DFT results

| Formula | Symmetry | System | Theory | Remark | Result |
|---|---|---|---|---|---|
| rock-salt TaC | Fm-3m | (111) single crystal, transport along [10-1], fully diffuse surface scattering (p = 0) | r²SCAN + a Boltzmann size-effect model | not checked against measurements; its bulk resistivity comes from a calculation that missed its lab check; the phonons aren't converged | electrical resistivity at T = 295 K for a square cross-section interconnect line with 5 nm width 35.1 μΩ cm; electrical resistivity at T = 295 K for a square cross-section interconnect line with 10 nm width 27.6 μΩ cm; electrical resistivity at T = 295 K for a square cross-section interconnect line with 20 nm width 24.1 μΩ cm |
| beta-ZrSi | - | no grain boundaries, completely diffuse surface scattering, orientation average | r²SCAN+SOC + a Boltzmann size-effect model | not checked against measurements; its bulk resistivity comes from a calculation that missed its lab check | electrical resistivity at T = 295 K for a square cross-section interconnect line with 5 nm width 61.8 μΩ cm; electrical resistivity at T = 295 K for a square cross-section interconnect line with 10 nm width 37.7 μΩ cm; electrical resistivity at T = 295 K for a square cross-section interconnect line with 20 nm width 25.3 μΩ cm; electrical resistivity at T = 295 K for a square cross-section interconnect line with 50 nm width 17.9 μΩ cm |